Calculated properties

| Compound | Space group | Case | Method | Calculated energy gap [eV] |
|---|---|---|---|---|
| In1 Sc1 Y1 Zn1 | F4̄3m | using the YScAgIn cell parameters | DFT-HSE06 | 0.00 |
| RuPt2Zn | I-4m2 | - | MS2 | 0.00 |